Computed values

The (321) surface of AgCu3V4O12 (Im-3) was studied in DFT-r2SCAN (remark: perhaps lowered by a distortion), where its E_surf equals 0.78 J m-2.
Within r2SCAN+rVV10, C6H14N4(111) (C2/c) is found to have an E_surf of 0.16 J m-2.
Within r2SCAN+rVV10, Tm2NiSn6(110) (Cmmm) (without spin polarization) is found to have an E_surf of 1.08 J m-2.
The (100) surface of chalcopyrite ZnSiP2 (I-42d) was studied in DFT-r2SCAN, where its E_surf equals 1.13 J m-2.
CaLa2Se4(213) (I-42d) was studied in DFT-r2SCAN, where its E_surf equals 0.64 J m-2.
Within DFT-r2SCAN, the (110) surface of SrCo4B4 (P42/n) is found to have an E_surf of 1.74 J m-2.
The (210) surface of Ti5RhSb2 (I4/mcm) was studied in DFT-r2SCAN, where its E_surf equals 1.45 J m-2.
MoIrSi(012) (Pnma) was studied in DFT-r2SCAN, where its E_surf equals 2.55 J m-2.
Within DFT-r2SCAN, AlTiN2(10-14) (R-3m) is found to have an E_surf of 1.51 J m-2.
The (010) surface of wurtzite-derived Mg2SbN3 (Cmc21) was studied in DFT-r2SCAN, where its E_surf equals 1.53 J m-2.
Within DFT-r2SCAN, CsBeAsO4(010) (Pna2_1) is found to have an E_surf of 0.44 J m-2.
The (2-1-12) surface of PbSb2O6-type SrSb2O6 (P-31m) was studied in DFT-r2SCAN, where its E_surf equals 1.08 J m-2.
Within DFT-r2SCAN, the (331) surface of half-Heusler TiNiSn (F-43m) (no spin) (remark: may be polar) is found to have an E_surf of 2.09 J m-2.
Within DFT-r2SCAN, half-Heusler ScNiSb(331) (without spin polarization) (remark: may be polar) is found to have an E_surf of 1.69 J m-2.
SnI2Br2(210) (C2/c) was studied in r2SCAN+rVV10, where its E_surf equals 0.12 J m-2.
Within DFT-r2SCAN, Y5Au2(31-1) (C2/c) (remark: perhaps lowered by a distortion) is found to have an E_surf of 1.16 J m-2.